Simulation summary

With r²SCAN+rVV10, we obtain for antifluorite Be2C (111) grown on cubic Ge (111) a work of separation of 0.935 J/m², a shortest distance across of 2.24 Å and an interface dipole of -1.57 eV.
Calculations on the trigonal Li2CeN2 (0001)/trigonal Ge2Sb2Te5 (0001) heterointerface with r²SCAN+rVV10 with HSE06 band edges yield a valence offset (film less substrate) of -0.203 eV and a conduction offset (film less substrate) of 2.14 eV.